DFT results

Fm-3m NbN(100) on I-4 BAsO4(100) / r2SCAN+rVV10 with HSE06 band edges (remark: this method failed a lab check: a barrier's change between two metals on one substrate) / n-type SBH 1.59 eV / p-type SBH 5.15 eV
CaMgC2O6(10-11) on a hexagonal CuAlO2(11-20) substrate / r2SCAN+rVV10 / separation work 0.859 J m-2 / minimum distance across the interface d_min 1.92 Å / interface dipole potential step ΔV -0.780 eV
Al(111) on a SrSb2O6(10-11) substrate / r2SCAN+rVV10 / minimum distance across the interface d_min 1.79 Å / interface dipole potential step ΔV -0.227 eV
Ag(111) on VC(001) (rock salt structure) / r2SCAN+rVV10 / ideal work of separation (W_sep) 1.67 J m-2 / interfacial work of adhesion (bounded above by 2γ of the metal) 1.67 J m-2 / angle of contact 69.4 ° / film–substrate separation 2.40 Å